Simulation summary

carbon (C) (No. 227), K_C, charge state +1, 2 unpaired electrons by GGA-PBEsol (remark: from a small supercell, whose images affect the defect strongly; rough, as it relaxed to another structure than r2SCAN's; that move may be an artifact of one k-point; rough, as its distortion may be an artifact of one k-point) => distance from K to C (the 2 nearest C) 1.88 Å, stretching force constant between K and C (the 2 nearest C) 16.5 eV/Å², distance from K to C (the 3rd nearest C) 2.10 Å, stretching force constant between K and C (the 3rd nearest C) 11.9 eV/Å², distance from K to C (the 4th nearest C) 2.11 Å, stretching force constant between K and C (the 4th nearest C) 13.1 eV/Å²